Q: What does PBEsol give for TaMo$_{3}$ (space group P4/mmm) (at the lattice parameters of WMo$_{3}$)?
A: The resistivity from phonons at 300 K (in the basal plane) is 3.988 μΩ cm, the resistivity from phonons at 300 K (along c) is 4.072 μΩ cm, the electron-phonon coupling constant λ is 0.258 and the electrons' mean free path at 300 K is 19.57 nm.

Q: What does revPBE give for L12 Pt$_{3}$Sn (at p = 2 GPa)?
A: The density of states within about 0.2 eV of the Fermi level is 0.288 states/eV per atom and the mean Fermi velocity is 3.155 10⁵ m/s.